Computed values

| crystal | space group | system | method | cell volume per atom [A^3/atom] |
|---|---|---|---|---|
| S1 Se2 Sn4 Te1 | P2/m | at a pressure of 1.5 GPa | DFT-PBEsol | 26.1 |